Crystal & Case & Functional & Remark & Result \\
\hline
bilayer of GaSe-type GaInSe2 (Se-Ga-In-Se from the bottom) on GaSe-type GaInSe2 (Se-In-Ga-Se from the bottom) with its upper layer shifted 1/6 of the cell's long diagonal from AbbA AbbA stacking & sites lettered from the bottom, anions in capitals, AbbA BccB is at 1/3 & r2SCAN+rVV10 & not checked against measurements & energy referenced to the AbbA BccB configuration 50.48 meV per unit cell; interlayer spacing d (between the facing atomic planes) 3.650 Å; electrostatic potential of the top vacuum region relative to the bottom one -2.7 mV \\
parallel bilayer of GaSe-type AlSe midway between AbbA BccB and AbbA CaaC stacking & sites lettered from the bottom, anions in capitals & r2SCAN+rVV10 & not checked against measurements & energy referenced to the AbbA BccB configuration 12.20 meV per unit cell; interlayer spacing d (between the facing atomic planes) 3.492 Å \\
bilayer of GaSe-type In2SeTe (Se-In-In-Te from the bottom) with its upper layer shifted 5/12 of the cell's long diagonal from AbbA AbbA stacking & sites lettered from the bottom, anions in capitals, AbbA BccB is at 1/3 & r2SCAN+rVV10 & not checked against measurements & energy referenced to the AbbA BccB configuration 12.32 meV per unit cell; interlayer spacing d (between the facing atomic planes) 3.317 Å; electrostatic potential of the top vacuum region relative to the bottom one 511.4 mV \\